First-principles data

clean W(110) surface, HfCl4 adsorbed on a full inhibitor layer of (tert-butyl)(dimethylamino)dimethylsilane (bound by SiMe2(tBu)(NMe2) → SiC8H20N* + ½ H2; 2.0 per nm²), less one molecule per cell,, surface cell area 1.48 nm², p = 10 Pa by transition-state theory on r²SCAN+rVV10 (remark: not checked against measurements; with estimated vibrations) → log10 of the equilibrium fractional coverage by the intact molecule, ignoring reactions (250 °C) 0.0
SiO$_2$(101) (α-cristobalite, NH$_2$ coverage 4.9 nm⁻²), reaction N-H* + MoOCl4 → N-MoOCl3* + HCl, surface cell area 1.63 nm², p = 10 Pa by transition-state theory on rev-vdW-DF2//r²SCAN+rVV10 (remark: this method missed its lab check on sticking probabilities; the adsorbed by-product has given its proton to another atom; the slab has a lower form; the surface is metastable, as it has a lower form) → log10 of the net rate per site in s⁻¹, ignoring competing reactions (150 °C) 2.3, log10 of the net rate per site in s⁻¹, ignoring competing reactions (250 °C) 1.6, log10 of the net rate per site in s⁻¹, ignoring competing reactions (350 °C) 1.1, log10 of the net rate per site in s⁻¹, ignoring competing reactions (450 °C) 0.8